First-principles data

formula & symmetry & system & functional & calculated smallest direct gap [eV] \\
\hline
delafossite copper aluminum oxide & R-3m & +2.4% (0001) biaxial strain & PBEsol0 & 4.911 \\